HSE06 ΔSCF on r²SCAN+rVV10 geometries gives an S atom (in SH; bonded to H, and to Hf of the surface; accepting an H bond from O) of reacted H2S (split into SH (on Hf) and H (on O)) on HfO2(001) (monoclinic, clean surface) (surface concentration Γ = 0.95 nm⁻²) (remark: its lab check passed, but had no case like this; the surface is metastable, as it has a lower form; other products may be lower) a core-level S 2p3/2 binding energy (from the vacuum level of the adsorbate-free surface, calibrated to one measured line) of 167.73 eV.